Simulation summary

HgIn4Sb4S (R3m); DFT-r2SCAN; heat of formation: -0.24 eV per atom
tetragonal Nb3C2 (P4/mbm); PET-MAD-S 1.6 (machine-learned potential); heat of formation: -0.33 eV per atom
cubic Pt3ZrO (Pm-3m); vdW-DF2; heat of formation: -0.30 eV per atom
In5GaP3As3 (Cm); DFT-r2SCAN; heat of formation: -0.38 eV per atom
Nb2CoNi3 (Cmmm); PET-OMat-S (machine-learned potential); heat of formation: -0.13 eV per atom
Ga5Al3As8 (Amm2); optPBE-vdW (remark: doubtful: it includes the strain energy of another functional's geometry); heat of formation: -0.41 eV per atom
Lu3O4At (P4/mmm); DFT-PBEsol; heat of formation: -3.12 eV per atom
TaHf2Se6 (C2/m); r2SCAN+D3(BJ); heat of formation: -1.30 eV per atom
rhombohedral AgNi2Sn4 (R-3m); PET-OMat-S (machine-learned potential); heat of formation: -0.16 eV per atom
CaTa7O9 (P4/mmm); DFT-r2SCAN; heat of formation: -2.44 eV per atom
hexagonal La6InGa2 (P-62m); DFT-PBEsol; heat of formation: -0.40 eV per atom
tetragonal WGa8 (I4/mmm); r2SCAN+SOC (remark: doubtful: it includes the strain energy of another functional's geometry); heat of formation: 0.23 eV per atom
trigonal TlRuCrO6 (P-31c); DFT-r2SCAN; heat of formation: -1.33 eV per atom
tetragonal Ca2Au5Al2 (P4/mmm); DFT (LDA); heat of formation: -0.62 eV per atom
tetragonal TiTaNiGa5 (P4/mmm); WC (remark: doubtful: it includes the strain energy of another functional's geometry); heat of formation: -0.21 eV per atom
orthorhombic Ni4In (Imma); r2SCAN+rVV10; heat of formation: 0.00 eV per atom
monoclinic Zr2IClBr4 (Cm), Cm-type order, 67% pairs of dissimilar atoms; rMS-RPBEl (remark: doubtful: it includes the strain energy of another functional's geometry); heat of formation: -1.37 eV per atom
trigonal SnWMoS6 (P3m1); DFT (LDA) (remark: doubtful: it includes the strain energy of another functional's geometry); heat of formation: -0.58 eV per atom
monoclinic Ni4Sn3Sb (C2/c); optPBE-vdW (remark: doubtful: it includes the strain energy of another functional's geometry); heat of formation: -0.23 eV per atom
orthorhombic ScHSSe (Cmc21); rev-vdW-DF2; heat of formation: -1.19 eV per atom
hexagonal Al2LiAgO4 (P-6m2); SevenNet-l3i5 (machine-learned potential); heat of formation: -2.25 eV per atom
orthorhombic Y2CrTeO8 (Cmmm); DFT-PBEsol; heat of formation: -2.32 eV per atom
monoclinic Ba2Au2HfS5 (C2/m); PET-MAD-S 1.6 (machine-learned potential); heat of formation: -1.52 eV per atom
tetragonal Mg3Hg2S3Te2 (I-4m2); MS2 (remark: doubtful: it includes the strain energy of another functional's geometry); heat of formation: -0.82 eV per atom
orthorhombic CdAg3 (Cmcm); DFT-HSE06 (remark: doubtful: it includes the strain energy of another functional's geometry); heat of formation: -0.05 eV per atom
rhombohedral CdScPS (R3m); PET-OMAD-S (machine-learned potential); heat of formation: -0.83 eV per atom
ScInAl2N4 (C2/m); RPA@r2SCAN; heat of formation: -1.10 eV per atom
orthorhombic Cd5Cu (Pmmm); DFT-PBEsol; heat of formation: 0.04 eV per atom
ZnHg4Se2Te3 (C2/m); SevenNet-0 (machine-learned potential); heat of formation: -0.10 eV per atom
tetragonal BaZrP2 (P4/nmm); PET-OMat-S (machine-learned potential); heat of formation: -1.14 eV per atom
hexagonal Re2GaC (P-6m2); r2SCAN-L (remark: doubtful: it includes the strain energy of another functional's geometry); heat of formation: 0.17 eV per atom
monoclinic MgSn2ZnTe4 (P2/m); DFT-PBEsol; heat of formation: -0.36 eV per atom